Calculated properties

C-doped Cu Σ9(114) GB (C at interstitial sites 1 and 3, loose host site vacant, 2× cell) by PET-MAD (a learned potential) => GB segregation energy E_seg per defect -0.24 eV, grain-boundary energy γGB 0.823 J/m², grain boundary excess volume 0.551 Å
Σ17(223) GB of Cu doped with S at interstitial position 2 and with its spacious and compact Cu sites both vacant by PET-MAD (a learned potential) => GB segregation energy E_seg per defect -0.767 eV, grain boundary excess volume 0.762 Å